Simulation summary

crystal; case; functional; remark; principal ⁹¹Zr hyperfine value (smallest in size) [MHz]; principal ⁹¹Zr hyperfine value (middle in size) [MHz]; principal ⁹¹Zr hyperfine value (largest in size) [MHz]
baddeleyite (zirconium oxide); nitrogen-magnesium pair (N(O)–Mg(Zr)), charge 0, spin 1/2, on the O site with 3 Zr at a mean 2.09 Å, about C1 symmetry, nucleus: Zr with 7 O at 2.06 to 2.28 Å, 3.02 Å from the atom with the most spin; HSE06 hybrid DFT; "the isotropic part is numerically unsure by about 3 MHz; the isotropic part lacks core polarization"; -11.7; -12.0; -19.9